formula & symmetry & functional & remark & mixing energy relative to InGaS₂ and InGaTe₂ in the R3m structure [meV/atom] \\
\hline
GaInTeS & R3m, rhombohedral & RPBE+D3 & doubtful: it includes the strain energy of another functional's geometry & 93.52 \\